Simulation summary

PrTlTe$_2$ (space group R-3m, #166), electrons as charge carriers; DFT-HSE06; thermopower S with 1e+18 carriers/cm³ at 600 K -660 μV/K; thermopower S with 1e+19 carriers/cm³ at 600 K -462 μV/K; thermopower S with 1e+20 carriers/cm³ at 600 K -268 μV/K; thermopower S with 1e+21 carriers/cm³ at 600 K -98 μV/K
MgZnSnSe4 (space group I-4); r2SCAN and r2SCAN+rVV10 (remark: signs depend on the cell's orientation); electro-optical coefficient r41 -5.00 pm/V; electro-optical coefficient r63 -4.39 pm/V; electro-optical coefficient r51 1.11 pm/V; electro-optical coefficient r13 1.04 pm/V
Y$_4$SrSi$_3$O$_{13}$ (space group P6$_3$, #173); DFT-r2SCAN; powder SHG coefficient 0.12 pm/V; max. d$_{SHG}$ (all polarizations parallel) 0.13 pm/V; Miller coefficient 0.009 pm/V
InHf$_3$ (space group Pm-3m, #221); DFT-r2SCAN; λ$_{ep}$ 0.38; partial λ of the lowest three phonon branches relative to λ$_{tot}$ 37 %; superconducting critical temperature T$_c$ 0.15 K; anisotropic T$_c$ 0.18 K; McMillan T$_c$ 0.17 K; Allen-Dynes superconducting critical temperature 0.17 K
Mg2Se3O8 (space group C2/c), at 300 K; DFT-r2SCAN; intragrain lattice thermal conductivity along a for a grain size of 100 nm 1.7 W/(m K); intragrain lattice thermal conductivity along b for a grain size of 100 nm 1.1 W/(m K); lattice thermal conductivity along the c axis within a single 100 nm grain 1.7 W/(m K)
PdBiTe (space group P2$_1$3, #198); r2SCAN+rVV10; Pd–Te nearest-neighbor distance 2.75 Å; Bi–Pd nearest-neighbor distance 2.78 Å
KPO$_2$NH (space group R-3, #148); DFT-r2SCAN; 1D u$_{rms}$(K) at 0 K 0.062 Å; 1D u$_{rms}$(P) at 0 K 0.045 Å; 1D u$_{rms}$(O) at 0 K 0.066 Å; 1D u$_{rms}$(N) at 0 K 0.057 Å; 1D u$_{rms}$(H) at 0 K 0.124 Å
Ir2P (space group Fm-3m); PBEsol+SOC; λ$_{ep}$ 0.29; partial λ of the lowest three phonon branches relative to λ$_{tot}$ 51 %; superconducting critical temperature T$_c$ 0.00 K; anisotropic T$_c$ 0.00 K; electronic heat capacity coefficient renormalised by electron-phonon coupling 3.5 mJ/(K² mol of formula units); spin-summed density of states at the Fermi energy 0.38 per eV per atom
SnGa$_2$O$_4$ (space group Ama2, #40), electrons as charge carriers; r2SCAN+SOC; thermopower S with 1e+18 carriers/cm³ at 900 K -746 μV/K; thermopower S with 1e+19 carriers/cm³ at 900 K -548 μV/K; thermopower S with 1e+20 carriers/cm³ at 900 K -351 μV/K; thermopower S with 1e+21 carriers/cm³ at 900 K -161 μV/K
SnHgCu$_2$SeS$_3$ (space group Cm, #8), free holes; HSE06+SOC; maximum power factor per unit relaxation time (PF/τ) at 300 K 13 ×10¹⁰ W/(m K² s); maximum power factor per unit relaxation time (PF/τ) at 600 K 39 ×10¹⁰ W/(m K² s); maximum power factor per unit relaxation time (PF/τ) at 900 K 67 ×10¹⁰ W/(m K² s)
Cd$_2$HgSe$_3$ (space group Cc, #9); r2SCAN+SOC (remark: The undoped crystal's own electrons and holes change the coefficient by 10 μV/K or more up to 10¹⁸ per cm³ at 600 K and up to 10¹⁹ at 900 K, and the second set's often at heavier doping and lower temperature too. Those values, of which some even have their sign reversed, hang on the gap, and on giving electrons and holes the same relaxation time. r2SCAN usually makes a gap too narrow. HSE06 gives these bands a gap of 0.81 eV); σ/τ at zero doping and T = 300 K 0.0010 ×10¹⁸ per Ω m s; σ/τ at zero doping and T = 600 K 0.098 ×10¹⁸ per Ω m s; σ/τ at zero doping and T = 900 K 0.54 ×10¹⁸ per Ω m s
hexagonal La$_2$O$_3$, electrons as charge carriers; PBEsol on HSE06 bands (remark: The power factor isn't converged with the carriers' mesh of wavevectors); μ$_{drift}$ (300 K) 14 cm2/V·s; μ$_w$ (300 K) 37 cm2/V·s; D(300 K) 0.36 cm²/s; momentum scattering time (300 K) 10 fs; relative contribution of the acoustic branches to electrical resistivity (nearest 5%) 0.00; transport effective mass at 300 K 1.3 m_0
BiLaCaSrO$_6$ (space group Pc, #7); DFT-r2SCAN; calculated band gap E$_g$ 2.92 eV
IrSiTe (space group P2$_1$/c, #14); HSE06+SOC; σ/τ at zero doping and T = 900 K 0.0018 ×10¹⁸ per Ω m s
Ba2CuWO6 (space group I4/mmm); DFT-r2SCAN; ω$_{max}$ 819 cm-1; average phonon frequency 302 cm-1; Debye temperature from the first moment of the phonon density of states 579 K; largest phonon band gap 60 cm-1; ZPVE 56.1 meV/atom; specific heat capacity at constant volume c$_V$ (T = 298 K) 0.328 J/g·K
Pd$_5$Se$_8$ (space group F-43m, #216); DFT-r2SCAN; mean Pd on-site force constant 188 N/m; mean Se on-site force constant 125 N/m